Simulation summary

## Sc2Pt4AlGe (space group Amm2), (010) surface, 3.5 Å film
DFT (r2SCAN) results
specific surface energy: 1.55 J m-2

## Ru3PtNi2 (space group #51), (100) facet, t_film = 3.7 Å
hybrid DFT (HSE06) results
remark: doubtful: it includes the strain energy of another functional's geometry
specific surface energy: 2.50 J m-2

## ZrTi3Nb3 (space group P21/m), (110) surface, 7.7 Å film
hybrid DFT (HSE06) results
remark: doubtful: it includes the strain energy of another functional's geometry
specific surface energy: 2.07 J m-2

## Hf4NiSi (space group P4/mcc), (101) surface, 8.0 Å film
DFT (r2SCAN) results
specific surface energy: 2.11 J m-2

## InBiO2 (space group #194), (10-10) facet, t_film = 11.6 Å
hybrid DFT (HSE06) results
remark: doubtful: it includes the strain energy of another functional's geometry
specific surface energy: 0.57 J m-2

## Sc5PS4 (space group #71), (001) facet, t_film = 9.1 Å
optB88-vdW results
remark: doubtful: it includes the strain energy of another functional's geometry
specific surface energy: 1.37 J m-2

## ScV2B6 (space group P6/mmm), (10-10) surface, 9.1 Å film
r²SCAN+D3(BJ)-ATM results
specific surface energy: 4.36 J m-2

## Sc6Zn5Sn (space group #65), (010) facet, t_film = 7.1 Å
PET-MAD-S 1.6 (machine-learned potential) results
specific surface energy: 1.55 J m-2

## BaCaAs2 (space group #187), (11-20) facet, t_film = 14.2 Å
DFT-PBEsol results
specific surface energy: 0.78 J m-2

## HgZn4S3Te2 (space group Cm), (010) surface, 4.1 Å film
HISS results
remark: doubtful: it includes the strain energy of another functional's geometry
specific surface energy: 0.22 J m-2

## Heusler FeCo2Ga, (110) facet, t_film = 8.0 Å
hybrid DFT (HSE06) results
remark: doubtful: it includes the strain energy of another functional's geometry
specific surface energy: 1.88 J m-2

## RuNbO4 (space group I41md), (110) surface, 9.6 Å film
SevenNet-l3i5 (machine-learned potential) results
specific surface energy: 1.05 J m-2